Formula  Case  Functional  Remark  C–F bond length [angstrom]  Shortest C–C bond length [angstrom]  d_max(C–C) [angstrom]  Interatomic distance of the C-Ga bond (adsorbate to substrate) [angstrom]  Height above the topmost non-hydrogen atom of the adsorbate-free surface [angstrom]
pristine β-Ga2O3(010)  C atom (in C4F5; bonded to F and 2 C, and to Ga of the surface) of reacted hexafluorobutadiene (split into F (on Ga) and C4F5 (on Ga and O)), coverage = 0.73/nm2  r2SCAN+rVV10  the surface is metastable, as it has a lower form; other products may be lower  1.36  1.49  1.59  2.05  1.7